Mg₂Zn₃S₂Se₃ (Imm2, #44), +1% equibiaxial strain in (010) / PET-OMat-S (machine-learned potential) / cell volume per atom 24 A^3/atom
K₃SbO₄ (P-43n, #218), -4.5% equibiaxial strain in (001) / r2SCAN meta-GGA / elastic strain energy 23.69 meV per atom / half-trace of the in-plane stress tensor (compression negative) -4.239 GPa
cadmium indium vanadium arsenide (Cd₂InVAs₄) (I-4, #82), +1.5% equibiaxial strain in (001) / PBEsol+DMFT / maximum dynamically screened moment of a d shell in the paramagnetic state 0.096 μ_B / max. d-shell μ_inst 1.817 μ_B / quasiparticle mass renormalization 1.126
chromium manganese arsenide (CrMnAs₂) (Pmn2₁, #31), -0.5% equibiaxial strain in (100) / HSEsol (remark: doubtful: it relaxed to a cell whose proportions differ from the given one's by over 8%) / calculated Eg 0.0 eV
Co₅Pd₂ intermetallic (C2/m, #12) / r2SCAN meta-GGA / DOS within ~0.2 eV of EF 0.730 states/eV per atom / degree of spin polarisation around EF -67.23 % / largest single-site spin moment (m_max) 1.983 μ_B
magnesium nickel oxide (Mg₂NiO₃) (P-3m1, #164) / G0W0+BSE / binding energy of the lowest Q = 0 exciton 5.210 eV / lowest dipole-allowed exciton energy 5.081 eV
hafnium gallium carbide (Hf₂GaC) (R3m, #160), at 8 GPa / DFT (PBEsol) / calculated Eg 0.0 eV
Ga₄Al₃NSb₆ (R3m, #160) / MACE-MPA-0 (machine-learned potential) / formation energy 0.0 eV per atom